DFT (r2SCAN) gives Zn4MoHf(100) (F-43m) a surface energy of 2.02 J/m2.
r²SCAN+rVV10 predicts that Nb4NiGe (P4/mcc) has a density of 8.59 g/cm³, an energy above competing phases of 37 meV/atom, a cohesive energy of 6.32 eV/atom and a states at Fermi level of 0.89 per eV per atom.
DFT (r2SCAN) gives RuNbO4 (Cmmm) a density of 6.33 g/cm³, an energy above competing phases of 97 meV/atom, a cohesive energy of 6.05 eV/atom and a states at Fermi level of 0.30 per eV per atom.
the bands' velocities (r²SCAN, with PBEsol's spin-orbit correction) predicts that Zr5SiSb3 (P63/mcm) has a plasma energy in r2SCAN, with any correction for spin-orbit coupling of 2.47 eV.
DFT (r2SCAN) predicts that RhFe6Ge (P4/mmm) has a volume of 12.6 Å³/atom.
G0W0 from r²SCAN predicts that Nb4H3Se2S6 (P63/mmc) (start: r²SCAN) has a quasiparticle weight Z at the Fermi level by G0W0 from r2SCAN of 0.694, a narrowing of the bands at the Fermi level by G0W0 from r2SCAN of -17 % and an occupied bandwidth by G0W0 from r2SCAN of 5.81 eV.
DFT (r2SCAN) predicts that DyGaO3 (dysprosium orthogallate) (Pnma) has a shear modulus of 95 GPa and a Young's modulus of 248 GPa.
DFT (r2SCAN) gives orthorhombic lutetium tungstate a net magnetic moment of 0.00 μB/atom.
a model fitted to full electron-phonon transport (PBEsol, on bands fitted to HSE06's) gives O3-ScNaO2 (R-3m) (remark: not converged) a best power factor with electrons, as a mean over directions, by a model fitted to full matrix elements of 13 μW/(cm K²).
DFT (r2SCAN) gives Ni12Fe3Nb(100) (P4/mmm) a surface energy of 2.56 J/m2.
DFT (r2SCAN) gives Hf(CN2)2 (hafnium carbodiimide) (Pbcn) an electronic permittivity by r2SCAN of 4.30.
the RPA on the bulk modulus (on r²SCAN's orbitals) gives Tl2Pd (I4/mcm) a bulk modulus by the RPA of 75 GPa.
PBE0 gives rh-indium oxide a formation energy of -1.63 eV/atom. Experimentally, it has a formation enthalpy of -925.92 kJ/mol (α, 298 K).
DFT (r2SCAN) gives geikielite (MgTiO3) (R-3) a lattice thermal conductivity along a at 300 K by the Boltzmann equation in r2SCAN of 12.30 W/(m K), a lattice thermal conductivity along b at 300 K by the Boltzmann equation in r2SCAN of 12.30 W/(m K), a lattice thermal conductivity along c at 300 K by the Boltzmann equation in r2SCAN of 11.35 W/(m K), a free path beyond which half of the heat is carried at 300 K by the Boltzmann equation in r2SCAN of 47.8 nm, a mean lattice thermal conductivity with one isotope of each element at 300 K by the Boltzmann equation in r2SCAN of 12.12 W/(m K) and a share of the heat-carrying phonons' scattering that is by four-phonon collisions at 300 K by the Boltzmann equation in r2SCAN of 4.0 %. Experiment gives it a thermal conductivity of 6.7 W/(m K) (ceramic, 298 K, 1.7% porosity).
DFT (r2SCAN) predicts that Zr2ScN2(105) (Immm) has a work function of 2.81 eV.
r²SCAN+rVV10 predicts that Nb6Sr14O29 (P1) has a net magnetic moment of 0.00 μB/atom.
DFT (r2SCAN) gives Co2Fe5 (R-3m) a bulk modulus of 196 GPa.
DFT (LDA) gives VMo2O6 (P42/mnm) a reflectance at 58.4 nm by TDDFT of 11.61 %, a reflectance at 30.4 nm by TDDFT of 1.78 %, a depth of absorption at 58.4 nm by TDDFT of 6.6 nm and a depth of absorption at 30.4 nm by TDDFT of 9.3 nm.
HSE06+D3 gives enargite-type copper thiophosphate a theoretical band gap of 2.49 eV.
r²SCAN+D4 predicts that WTeSe (P-3m1) has a lattice thermal conductivity along a at 300 K by the Boltzmann equation in r2SCAN of 32.97 W/(m K), a lattice thermal conductivity along b at 300 K by the Boltzmann equation in r2SCAN of 32.97 W/(m K), a lattice thermal conductivity along c at 300 K by the Boltzmann equation in r2SCAN of 1.80 W/(m K), a share of the heat-carrying phonons' scattering that is by four-phonon collisions at 300 K by the Boltzmann equation in r2SCAN of 3.0 %, a free path beyond which half of the heat is carried at 300 K by the Boltzmann equation in r2SCAN of 129.9 nm and a mean lattice thermal conductivity with one isotope of each element at 300 K by the Boltzmann equation in r2SCAN of 23.57 W/(m K).
DFT (r2SCAN) predicts that GaLuO3 (P63cm) has an electrons' distance to the next band at their edge of 1.30 eV, a holes' least distance to the next band, among the states near their edge of 0.00 eV, a hole mass in the lightest direction of 3.96 mₑ, a hole mass in the heaviest direction of 7.51 mₑ, a distance from the holes' edge to the other spin's of 0.00 eV and a holes' distance to the next band at their edge of 0.04 eV.
strained cells' stresses (r²SCAN) gives Ga2MgN2 (R-3m) a longitudinal modulus, as AMSET was given it of 295 GPa.
DFT (r2SCAN) predicts that Sr3AsP2 (P-62m) has a lattice thermal conductivity in its best direction at 300 K by the Boltzmann equation in r2SCAN of 3.80 W/(m K).
r²SCAN with independent particles and HSE06's gap, at long wavelengths gives NbCuO3 (C2/m) a long-wave birefringence by independent particles of 0.196 and a long-wave refractive index by independent particles of 2.35.